First-principles data

At the r²SCAN+rVV10 level, a top Ti atom (originally bonded to 4 O and 2 F) carrying 3 Me2amd (the surface has 3 F fewer; Me2amd = N,N'-dimethylacetamidinate) on fluorinated anatase TiO₂(101) surface bearing 10.3 F per nm² (1.16 nm² cell) (remark: a state may be metastable; crowded by its periodic images) shows a Bader charge q of the titanium atom of 2.21 e, a total Bader charge on the ligands of -1.18 e, an outward relaxation of the Ti atom of 2.44 angstrom, a shortest Ti–surface bond length of 2.06 angstrom and a number of surface bonds retained by the Ti atom of 1.